formula, symmetry, functional, result
InAsO₄, #63, r²SCAN, mean atomic volume 13.1 Å^3/atom
NiBiLi₄O₆, #5, r2SCAN+U, size of the spin moment per nickel atom with spin-orbit interaction included 0.98 μB